{"formula": "Ba₂Cd₃AuGe₄", "sg": "C222", "xc": "DFT (r2SCAN)", "volumetric mass density [g/cm³]": 7.499, "mean nearest-neighbor separation [angstrom]": 2.831, "cell length a [angstrom]": 6.602, "lattice constant b [angstrom]": 11.19, "unit-cell parameter c [angstrom]": 6.593, "average Au-site bond length (4 nearest neighbors) [angstrom]": 2.744}
{"formula": "SnZn₃Se₂STe", "sg": "Cm", "xc": "hybrid DFT (HSE06)", "volumetric mass density [g/cm³]": 5.098, "mean nearest-neighbor separation [angstrom]": 2.488, "cell length a [angstrom]": 8.109, "lattice constant b [angstrom]": 8.455, "unit-cell parameter c [angstrom]": 6.068, "conventional unit-cell parameter β [°]": 97.92}
{"formula": "MoRhNi", "sg": "P6₃/mmc", "xc": "DFT-PBEsol", "volumetric mass density [g/cm³]": 10.84, "mean nearest-neighbor separation [angstrom]": 2.478, "cell length a [angstrom]": 4.176, "unit-cell parameter c [angstrom]": 5.224, "average Mo-site bond length (11 nearest neighbors) [angstrom]": 2.628}
{"formula": "SnTe2", "sg": "P63/mmc", "xc": "r²SCAN+rVV10", "volumetric mass density [g/cm³]": 6.696, "mean nearest-neighbor separation [angstrom]": 3.074, "cell length a [angstrom]": 4.217, "unit-cell parameter c [angstrom]": 12.04, "average Sn-site bond length (6 nearest neighbors) [angstrom]": 3.074}